Calculated properties

With rev-vdW-DF2, we obtain for the reaction Mo(CH2CHCH2)Cp(CO)2* → Mo(CH2CHCH2)(CO)2* + (Cp)* on Mo(110) precovered with 1.1 (Cp) per nm² (slab area 1.75 × 10⁻¹⁴ cm² per cell) (remark: the saddle has no imaginary mode on a rigid slab; a lower path may have been missed; DFT didn't follow the whole path) a r(Mo···C) of the scissile bond in the transition structure of 2.52 Å, a net adsorbate charge at the transition state from Bader analysis of -3.32 e and a ZPVE correction to the forward barrier height of -0.13 eV.